Simulation summary

## Sb4 Se3 (R-3m), +2% strain applied along the [1-100] axis
HSE06+D3(BJ) results
calculated bandgap: 0.0 eV

## Al1 In1 Ra1 Te4 (I222), +1.2% strain applied along the [100] axis
r2SCAN results
calculated bandgap: 1.6 eV

## YRhTe (F-43m), -2.4% biaxial strain in the (111) plane, other dimensions held
LDA results
calculated bandgap: 0.7 eV

## Sr2ZnO2Br2 (C2/m)
rVV10 results
calculated bandgap: 3.3 eV